{"formula": "a-SiO₂ on a-InGaZnO₄", "case": "Si atom (bonded to 3 O at 1.58 to 1.69 Å and 1 Si at 2.39 Å; 1.4 Å from the defect's centre; 2.0 Å into the amorphous SiO2 from the interface) at an O vacancy (charge 0; 3.2 Å into the amorphous SiO2 from the interface) in a stack", "xc": "HSE06 ΔSCF", "remark": "atoms' shifts narrowly missed their lab check; one small model of the interface; the frozen core made Si's shifts 12% too large in test molecules", "core-level Si 2p binding-energy shift (relative to the mean line inside the amorphous SiO2 without the defect) [eV]": -1.44}
{"formula": "SiO₂ (amorphous) on Ga₂O₃(-201) (β phase)", "case": "Si atom (bonded to 3 O at 1.60 to 1.64 Å and 1 Si at 2.28 Å; 2.6 Å from the defect's centre; 2.5 Å into the amorphous SiO2 from the interface) at an O vacancy (charge 0; 1.3 Å into the amorphous SiO2 from the interface) in a stack", "xc": "PBEsol ΔSCF on HSE06 geometries", "remark": "atoms' shifts narrowly missed their lab check; one small model of the interface; the frozen core made Si's shifts 12% too large in test molecules", "core-level Si 2p binding-energy shift (relative to the mean line inside the amorphous SiO2 without the defect) [eV]": -1.86, "initial-state part of the Si 2p shift (relative to the mean line inside the amorphous SiO2 without the defect) [eV]": -1.31, "final-state (screening) part of the Si 2p shift (relative to the mean line inside the amorphous SiO2 without the defect) [eV]": -0.55}
{"formula": "hexagonal boron nitride", "case": "silicon on the boron site complexed with silicon on the boron site, at the measured lattice, charge 0, atom: Si with 3 N at 1.74 to 1.75 Å and 1 B at 2.13 Å, part of the defect", "xc": "PBEsol ΔSCF on r²SCAN geometries", "remark": "such values missed their lab check; the frozen core may make Si's shifts 10 to 20% too large", "core-level Si 2p binding-energy shift (relative to Si on B's site at charge +1) [eV]": -2.44}
{"formula": "SiO₂/Si(001) interface at a compressive biaxial strain of 1.5%", "case": "Si atom (bonded to 3 Si at 2.34 to 2.40 Å; 3.5 Å from the defect's centre; 7.6 Å into the Si from the interface) at a Si vacancy (charge -1; spin moment 1 μB; 7.7 Å into the Si from the interface) in a stack", "xc": "r²SCAN ΔSCF on HSE06 geometries", "remark": "atoms' shifts narrowly missed their lab check; one small model of the interface; the mean of any spin-split line; the frozen core made Si's shifts 12% too large in test molecules; not converged with the cell's size", "core-level Si 2p binding-energy shift (relative to the same atom without the defect) [eV]": -0.75}
{"formula": "SiO2 on the polar faces of 4H-SiC", "case": "Si atom (bonded to 1 O at 1.64 Å, 2 C at 1.90 to 1.98 Å and 1 Si at 2.40 Å; 1.9 Å from the defect's centre; 0.6 Å into the 4H-SiC from the interface at the Si face (0001) of 4H-SiC) at a C vacancy (charge -2; 1.3 Å into the 4H-SiC from the interface at the Si face (0001) of 4H-SiC) in a stack", "xc": "r²SCAN ΔSCF on HSE06 geometries", "remark": "atoms' shifts narrowly missed their lab check; one small model of the interface; the frozen core made Si's shifts 12% too large in test molecules", "core-level Si 2p binding-energy shift (relative to the mean line inside the 4H-SiC without the defect) [eV]": -1.34}
{"formula": "interface model of monoclinic HfO₂(001) on a-SiO₂", "case": "Si atom (bonded to 4 O at 1.59 to 1.74 Å; 0.0 Å from the defect's centre; 0.6 Å into the amorphous SiO2 from the interface) at a regular Si atom (as a self-trapping site) (charge +2; 0.6 Å into the amorphous SiO2 from the interface) in a stack", "xc": "HSE06 ΔSCF", "remark": "atoms' shifts narrowly missed their lab check; one small model of the interface; the frozen core made Si's shifts 12% too large in test molecules", "core-level Si 2p binding-energy shift (relative to the mean line inside the amorphous SiO2 without the defect) [eV]": 0.88}
{"formula": "orthorhombic Hf₀.₅Zr₀.₅O₂(100)/amorphous SiO₂ stack", "case": "Si atom (bonded to 3 O at 1.60 to 1.68 Å and 1 Si at 2.34 Å; 3.3 Å from the defect's centre; 1.2 Å into the amorphous SiO2 from the interface) at an O vacancy with added Cl (charge -1; 0.1 Å into the amorphous SiO2 from the interface) in a stack", "xc": "HSE06 ΔSCF", "remark": "atoms' shifts narrowly missed their lab check; one small model of the interface; the alloy is an ordered stand-in; includes a wider rearrangement of the stack; atoms move off their sites; the frozen core made Si's shifts 12% too large in test molecules", "core-level Si 2p binding-energy shift (relative to the mean line inside the amorphous SiO2 without the defect) [eV]": -1.12}
{"formula": "a-Al₂O₃ on a-SiO₂", "case": "Si atom (bonded to 3 O at 1.61 to 1.64 Å and 1 Si at 2.44 Å; 1.4 Å from the defect's centre; 4.3 Å into the amorphous SiO2 from the interface) at an O vacancy (charge 0; 4.8 Å into the amorphous SiO2 from the interface) in a stack", "xc": "PBEsol ΔSCF on HSE06 geometries", "remark": "atoms' shifts narrowly missed their lab check; one small model of the interface; the frozen core made Si's shifts 12% too large in test molecules", "core-level Si 2p binding-energy shift (relative to the same atom without the defect) [eV]": -0.56, "initial-state part of the Si 2p shift (relative to the same atom without the defect) [eV]": -0.09, "final-state (screening) part of the Si 2p shift (relative to the same atom without the defect) [eV]": -0.47}